Calculated properties

TiN(100) (clean surface), Mo(C6H6)2 adsorbed on a full inhibitor layer of aniline (bound by aniline → C6H6N* + ½ H2; 4.5 per nm²), 1.78 nm² surface unit cell / r²SCAN+rVV10 (remark: not checked against measurements; a structure isn't fully relaxed) / E<sub>ads</sub> of the molecule (negative = bound): -0.61 eV
non-crystalline SiO<sub>2</sub> with 4.1 surface OH groups per square nanometer, triethylaluminium adsorbed on a full inhibitor layer of (dimethylamino)trimethylsilane (bound by SiMe3(NMe2) + H* → SiC3H9* + C2H7N; 2.8 per nm²), less one molecule per cell,, 1.45 nm² surface unit cell / ωB97M-V//r²SCAN+rVV10 (remark: not checked against measurements; one patch of a glass that a learned potential made; the slab has a lower form) / E<sub>ads</sub> of the molecule (negative = bound): -1.15 eV
β-Si<sub>3</sub>N<sub>4</sub>(0001) surface with OH and NH densities of 6.0 and 6.0 nm⁻², respectively, dicarbonyl(cyclopentadienyl)(ethyl)ruthenium adsorbed, 1.50 nm² surface unit cell / r²SCAN+rVV10 (remark: not checked against measurements; the slab has a lower form) / E<sub>ads</sub> of the molecule (negative = bound): -0.74 eV
non-crystalline HfO<sub>2</sub> with 6.7 surface OH groups per square nanometer, H2 adsorbed on a full inhibitor layer of acetylacetone (enol) (bound by Hacac + OH* → C5H7O2* + H2O; 3.3 per nm²), 1.19 nm² surface unit cell / HSE06-D3(BJ)//r²SCAN+rVV10 (remark: r2SCAN+rVV10 missed its lab check on layers' densities and losses; one patch of a glass that a learned potential made) / E<sub>ads</sub> of the molecule (negative = bound): -0.16 eV